Calculated properties

| crystal | symmetry | theory | average ε∞ | mean long-wavelength refractive index | extraordinary minus ordinary refractive index |
|---|---|---|---|---|---|
| Cs2AgAlF6 | Fm-3m | PBE | 2.557 | 1.599 | 0.000 |